Calculated properties

| compound | theory | κl,avg (300 K) [W/(m K)] | κ_lat ⊥ c at 300 K [W/(m K)] | κL,c(300 K) [W/(m K)] | average κL at 300 K (isotopically pure) [W/(m K)] | experiment |
|---|---|---|---|---|---|---|
| 4H-silicon carbide | PET-OMAD-S (machine-learned potential) | 419.7 | 455.3 | 348.5 | 471.9 | thermal conductivity 4.9 W/(cm K) (4H, very high purity, lightly n-type), thermal conductivity 4.8 W/(cm K) (4H, single crystal, 5e+15 carriers per cm³, in the basal plane, 298 K, n-type, steady-state temperature difference), thermal conductivity 324 W/(m K) (4H, single crystal, along c, 300 K, semi-insulating) |